First-principles data

[rMS-RPBEl] (0001) hexagonal Ca3InN3 surface (P6_3/m), 12.5 Å thin film: CBM depth below vacuum = 2.81 eV
[DFT (r2SCAN)] Ba2CaO6Te, (110) surface slab, t ≈ 12 Å, outermost O atoms replaced with Se: CBM depth below vacuum = 3.82 eV
[optPBE-vdW] Mg2Nb2O7 (C2/m), (010) surface, 13.1 Å film: CBM depth below vacuum = 3.53 eV
[DFT (LDA)] (001) cubic F6GaNb surface (Fm-3m), 9.0 Å thin film: CBM depth below vacuum = 4.43 eV
[DFT (r2SCAN)] Ge2Si10H3, sheet, with Cl for the outermost H: CBM depth below vacuum = 5.03 eV
[vdW-DF3-opt2] Sb2S2Te (R3m), sheet, 2 layers (remark: doubtful): CBM depth below vacuum = 4.34 eV
[HISS] (10-10) trigonal F6Na2Th surface (P321), 5.2 Å thin film: CBM depth below vacuum = 0.85 eV
[DFT-PBEsol] (010) orthorhombic rubidium metavanadate surface (Pbcm), 17.0 Å thin film: CBM depth below vacuum = 3.43 eV